- Hf3ZrO8 (I-42m), -2% uniaxial strain along [001]: MACE-MPA-0 (machine-learned potential) volume per atom 11.2 Å³ per atom
- Al2PAs (R3m): PBE volume per atom 22.2 Å³ per atom